DFT results

We ran SevenNet-0 (machine-learned potential) on monoclinic Sc2Cu5NiGe in No. 8 and found that its volume is 14.4 Å³/atom.